First-principles data

SnAu2S3 (Cmc2_1) was studied in DFT-r2SCAN (remark: signs depend on the cell's orientation), where its second-harmonic coefficient (d32) equals -22.5 pm/V, its second-harmonic coefficient (d31) equals -11.5 pm/V and its second-harmonic coefficient (d33) equals 3.31 pm/V.